formula & symmetry & system & theory & result & observed \\
\hline
ScSnTe$_3$ & P$\bar{3}$1m & - & SCAN+rVV10 & ΔH$_f$ -0.70 eV atom⁻¹ & - \\
zinc-blende beryllium telluride & - & uniaxial strain ε = -2.25% along [110] & DFT-HSE06 & calculated band gap 2.45 eV & unstrained BeTe (F-43m): band gap = 2.8 eV \\
CaLaZnIn & Imm2 & - & DFT-r2SCAN & average DOS within approximately ±0.4 eV of the Fermi level 0.515 states/eV per atom & - \\
P2O & Pnma & - & r2SCAN+D3(BJ) & average DOS within approximately ±0.4 eV of the Fermi level 0.225 states/eV per atom & - \\
Ni$_2$Pt & P$\bar{3}$m1 & - & DFT-r2SCAN & average DOS within approximately ±0.4 eV of the Fermi level 1.068 states/eV per atom; spin polarization near E$_F$ -70.35 %; maximum atom-resolved spin moment 0.905 μB & - \\
BaAgP & P$\bar{6}$m2 & uniaxial strain ε = -3% along [0001] & DFT-HSE06 & calculated band gap 0.75 eV & - \\
TiRh5 & Cmmm & at 15 GPa & vdW-DF3-opt2 & average volume per atom 13.2 A^3/atom & - \\
HfTi$_2$Mo & Immm & using the HfTi$_2$Cr cell parameters & DFT-r2SCAN & lowest Γ-point phonon frequency excluding acoustic modes (imaginary reported as negative) 108.7 cm⁻¹ & - \\